Computed values

crystal & space group & theory & result & expt. \\
\hline
CuAl$_2$ & Cmce & r2SCAN+rVV10 & density ρ 4.28 g/cm3; formation energy with respect to competing phases 31 meV per atom; cohesive energy per atom 4.04 eV atom⁻¹; density of states at the Fermi energy 0.20 per eV per atom & CuAl2 (θ, I4/mcm): density = 4.36 g/cm³ \\
ZnAlAsTe & Pmn2$_1$ & r2SCAN & density ρ 4.80 g/cm3; formation energy with respect to competing phases 34 meV per atom; cohesive energy per atom 3.11 eV atom⁻¹ & - \\
MgZr$_2$N$_3$ & C2/m & r2SCAN & density ρ 5.93 g/cm3; formation energy with respect to competing phases 31 meV per atom; cohesive energy per atom 6.29 eV atom⁻¹; density of states at the Fermi energy 0.23 per eV per atom & - \\
CoNi$_2$Pt & P4/mmm & r2SCAN & density ρ 12.84 g/cm3; formation energy with respect to competing phases 14 meV per atom; cohesive energy per atom 5.02 eV atom⁻¹; density of states at the Fermi energy 0.90 per eV per atom & - \\
Cs2PbGe & R3 & r2SCAN & density ρ 4.90 g/cm3; formation energy with respect to competing phases 12 meV per atom; cohesive energy per atom 2.37 eV atom⁻¹ & - \\
MgZrRhGa & F-43m & r2SCAN & density ρ 7.30 g/cm3; formation energy with respect to competing phases 105 meV per atom; cohesive energy per atom 4.51 eV atom⁻¹ & - \\
KNaBaGa$_2$O$_2$N$_2$ & P2/m & r2SCAN & density ρ 4.91 g/cm3; cohesive energy per atom 4.02 eV atom⁻¹ & - \\
Fe$_2$NiH & P-3m1 & r2SCAN & density ρ 7.87 g/cm3; formation energy with respect to competing phases 95 meV per atom; cohesive energy per atom 4.04 eV atom⁻¹; density of states at the Fermi energy 0.53 per eV per atom & - \\
TlPO$_3$ & P-42$_1$c & r2SCAN & density ρ 5.83 g/cm3; formation energy with respect to competing phases -102 meV per atom; cohesive energy per atom 4.78 eV atom⁻¹ & - \\
TiW$_2$O$_6$F$_3$ & P3m1 & PBEsol & density ρ 5.56 g/cm3; formation energy with respect to competing phases 9 meV per atom; density of states at the Fermi energy 0.31 per eV per atom & - \\
AgScTe$_2$ & P3m1 & r2SCAN+rVV10 & density ρ 5.89 g/cm3; formation energy with respect to competing phases 48 meV per atom; cohesive energy per atom 3.98 eV atom⁻¹ & - \\
AgScSe$_2$ & P-3m1 & r2SCAN & density ρ 5.92 g/cm3; formation energy with respect to competing phases 0 meV per atom; cohesive energy per atom 4.27 eV atom⁻¹ & AgScSe2 (orthorhombic, AgErSe2 type, P212121): density = 5.33 g/cm³ (X-ray density) \\
ScRu2Sb & Fm-3m & PBEsol & density ρ 9.76 g/cm3; formation energy with respect to competing phases -84 meV per atom; density of states at the Fermi energy 0.06 per eV per atom & - \\
Ti$_8$O$_5$N$_3$F$_8$ & P4/mmm & PBEsol & density ρ 4.30 g/cm3; formation energy with respect to competing phases 66 meV per atom; density of states at the Fermi energy 0.26 per eV per atom & - \\
Mg$_2$Te$_{13}$ & C2 & r2SCAN+rVV10 & density ρ 5.77 g/cm3; cohesive energy per atom 2.65 eV atom⁻¹ & - \\
TlCuO & Cccm & r2SCAN+U & density ρ 7.97 g/cm3; formation energy with respect to competing phases 12 meV per atom & - \\
K5Fe8S10 & I4/m & r2SCAN & density ρ 3.34 g/cm3; formation energy with respect to competing phases -7 meV per atom; cohesive energy per atom 4.03 eV atom⁻¹ & - \\
ZnAlON & R3m & r2SCAN & density ρ 4.64 g/cm3; formation energy with respect to competing phases 11 meV per atom; cohesive energy per atom 4.86 eV atom⁻¹ & - \\
SbB$_3$N$_3$ & P3 & r2SCAN+rVV10 & density ρ 3.34 g/cm3; formation energy with respect to competing phases 32 meV per atom; cohesive energy per atom 6.33 eV atom⁻¹ & - \\
Ta8MoGa2Sn & Cccm & PBEsol & density ρ 14.58 g/cm3; formation energy with respect to competing phases 105 meV per atom; density of states at the Fermi energy 1.31 per eV per atom & - \\
Sr$_2$(NO$_3$)(OH)$_3$ & P-62m & r2SCAN & density ρ 3.57 g/cm3; formation energy with respect to competing phases -21 meV per atom; cohesive energy per atom 4.40 eV atom⁻¹ & - \\
CuB2O4 & P42/mnm & r2SCAN+U & density ρ 4.34 g/cm3; formation energy with respect to competing phases 149 meV per atom & CuB2O4 (I-42d): density = 3.859 g/cm³ (298 K) \\
ordered Hg$_{0.25}$Zn$_{0.75}$Se & I-42m & r2SCAN & density ρ 6.10 g/cm3; formation energy with respect to competing phases 10 meV per atom; cohesive energy per atom 2.57 eV atom⁻¹ & - \\
LaCoO$_3$ & C2/c & r2SCAN+U & density ρ 6.88 g/cm3 & LaCoO3 (R-3c): density = 7280 kg/m³ (298 K, from lattice constants) \\
CrRhMoO$_6$ & P4$_2$nm & r2SCAN+U & density ρ 6.08 g/cm3; formation energy with respect to competing phases 23 meV per atom & - \\
K$_7$Ba$_5$Cu$_7$O$_{12}$ & P-1 & r2SCAN+U & density ρ 4.34 g/cm3; formation energy with respect to competing phases 9 meV per atom & - \\
Ti$_2$FeNiAs$_2$ & I-42d & r2SCAN & density ρ 6.85 g/cm3; formation energy with respect to competing phases 1 meV per atom; cohesive energy per atom 4.83 eV atom⁻¹ & - \\
Rb$_3$As$_9$P$_2$ & Pbcn & r2SCAN+rVV10 & density ρ 3.69 g/cm3; formation energy with respect to competing phases 14 meV per atom; cohesive energy per atom 2.98 eV atom⁻¹ & - \\
ordered SnSb$_{0.5}$As$_{0.5}$ & R-3m & PBEsol & density ρ 7.01 g/cm3; formation energy with respect to competing phases 22 meV per atom; density of states at the Fermi energy 0.39 per eV per atom & - \\
Pd$_5$CuHg$_3$ & Cmmm & r2SCAN & density ρ 13.58 g/cm3; formation energy with respect to competing phases 20 meV per atom; cohesive energy per atom 3.04 eV atom⁻¹; density of states at the Fermi energy 0.28 per eV per atom & - \\
BiAsO & P21/m & r2SCAN & density ρ 8.09 g/cm3; formation energy with respect to competing phases 182 meV per atom; cohesive energy per atom 3.24 eV atom⁻¹; density of states at the Fermi energy 0.07 per eV per atom & - \\
SrOs$_2$RhIrB$_4$ & P2 & r2SCAN & density ρ 11.57 g/cm3; formation energy with respect to competing phases 74 meV per atom; cohesive energy per atom 6.54 eV atom⁻¹; density of states at the Fermi energy 0.15 per eV per atom & - \\